We ran r2SCAN+DMFT at 600 K with a fixed double counting on orthorhombic TmMn6GaGe5 (Cmm2, No. 35) and found that its relative change in resistivity for a tenfold reduction in the assumed scattering rate is 1 %, its paramagnetic-state power factor at 600 K from dynamical mean-field theory is 0.1 μW/(cm K²) and its electronic thermal conductivity κ_e in the paramagnetic state at 600 K from DMFT is 6.6 W/m-K. We ran r2SCAN+DMFT at 600 K with a fixed double counting on CaFeC (P42/nnm) (double counting: fixed, bands: r2scan, kelvin: 600) and found that its relative change in resistivity for a tenfold reduction in the assumed scattering rate is 16 % and its electronic thermal conductivity κ_e in the paramagnetic state at 600 K from DMFT is 9.0 W/m-K.